Q: What does the study of doping limits (r²SCAN, against HSE06's band edges) give for trigonal HfLi6N6Zr2 (P-31m)?
A: The n-type doping limit below the conduction-band bottom is 0.07 eV.

Q: What does HSE give for KAlTi3O8 (Cm)?
A: The computed least direct gap is 4.27 eV.

Task: estimate the r²SCAN result for Ca3LaIr (C2/m).
Answer: density 4.32 g/cm³, cohesive energy 3.80 eV/atom and states at Fermi level 0.82 per eV per atom

Q: What does RPBE give for tetragonal In2Mg6Sr(112) (P4/mmm)?
A: The adsorption energy of N by RPBE is -0.34 eV.